Computed values

Formula  Symmetry  Case  Method  Remark  Result  measured
Ca$_{8}$As$_{5}$S  I-4  Al at the As position ($\mathrm{Al_{As}}$) (site 2 of 2), 1/10 substitution  HSE06 hybrid DFT  -  D(E) averaged from about 0.4 eV below to about 0.4 eV above E$_{F}$ 0.013 states/eV per atom  -
NbNi4P2  P42/mnm  -  r2SCAN meta-GGA  -  unit-cell edge length a 6.796 angstrom; unit-cell parameter c 3.507 angstrom; density ρ 7.989 g cm⁻³; average nearest-neighbour interatomic distance 2.260 angstrom; minimum distance between any two atoms 2.190 angstrom  -
NiUSb$_{2}$ (101) surface  P4/nmm  7.7 Å thin film  DFT (PBEsol)  -  WF 4.4 eV  -
Sn$_{3}$Si$_{2}$  Cm  neutral missing Si atom ($\mathrm{V_{Si}}$) (site 2 of 4), 30 atoms/cell  MS1  -  D(E) averaged from about 0.4 eV below to about 0.4 eV above E$_{F}$ 0.233 states/eV per atom  -
NiFeHfSi$_{2}$ (100) surface  I-4m2  3.7 Å thin film  HISS  doubtful  computed lowest direct bandgap 0.560 eV  -
Co$_{4}$WTi$_{5}$ (110) surface  P4/mmm  4.3 Å thin film  HISS  doubtful: it includes the strain energy of another functional's geometry  E$_{surf}$ 2.3 J/m^2  -
La2Y2Sn2O  I4/mmm  -  r2SCAN meta-GGA  -  D(E) averaged from about 0.4 eV below to about 0.4 eV above E$_{F}$ 0.776 states/eV per atom  -
Al2O3  Pbcn  -  AM05  -  computed largest E$_{g}$ near the Fermi energy 5.605 eV; computed energy separation between the highest filled and lowest empty states 5.605 eV  Al2O3 (α, R-3c): band gap = 8.8 eV (300 K)
FeCr$_{4}$Nb$_{5}$ (110) surface  P4/mmm  6.5 Å thin film  DFT (PBEsol)  -  E$_{surf}$ 2.8 J/m^2  -
potassium perruthenate  I4$_{1}$/a  -  DFT (PBEsol)  -  computed energy gap 0.0 eV  -
PtZrS$_{3}$Te  P3m1  -  r2SCAN+rVV10  -  computed largest E$_{g}$ near the Fermi energy 0.269 eV; computed energy separation between the highest filled and lowest empty states 0.269 eV  -
Pd$_{5}$Sc$_{4}$Ca  -  (110)-oriented slab, thickness ≈ 9 Å, indices referred to the ordered cell, Ba substituted for the outermost Ca  HSE12s  -  computed energy gap 0.0 eV  -
RbGeFBr$_{2}$  P2$_{1}$/m  Bi at the Ge position ($\mathrm{Bi_{Ge}}$), 1/6 substitution  N12  doubtful: it includes the strain energy of another functional's geometry  ΔE$_{sub}$ 1.4 eV  -
Cu8Sn  I4/mmm  (001) surface, 7.4 Å film  r2SCAN meta-GGA  doubtful: the k-mesh, or the interpolation on it, may be too coarse  D(E) averaged from about 0.2 eV below to about 0.2 eV above E$_{F}$ 0.218 states/eV per atom  -
C11b PdTi$_{2}$  -  Bi at the Ti position ($\mathrm{Bi_{Ti}}$), 25% Bi-doped  HISS  -  D(E) averaged from about 0.4 eV below to about 0.4 eV above E$_{F}$ 0.511 states/eV per atom  -
Zn$_{3}$Pt$_{2}$Sc  P6/mmm  neutral Sc antisite on the Zn site ($\mathrm{Sc_{Zn}}$), 36 atoms/cell  DFT (PBEsol)  -  D(E) averaged from about 0.4 eV below to about 0.4 eV above E$_{F}$ 0.477 states/eV per atom  -